tetragonal SrAg2Sb2 (I4/mmm) by r2SCAN+rVV10 → EFG tensor eigenvalue V_zz for Sb 27.5 ×10²¹ V/m², electric field gradient asymmetry η at the antimony nucleus 0.00, absolute value of the nuclear quadrupole coupling constant of antimony 361 MHz, max. NQR freq. (Sb) 108 MHz
Ho2SiO5 (P21/c) by r2SCAN → EFG tensor eigenvalue V_zz for Si 2.92 ×10²¹ V/m², electric field gradient asymmetry η at the silicon nucleus 0.83